DFT results

Calculations on a neutral Ti vacancy (VTi) in TiWC2 (space group #194) with DFT-r2SCAN yield an energy of a vacancy of the least electronegative element of 6.35 eV and a change of the net moment by a vacancy of 0.00 μB.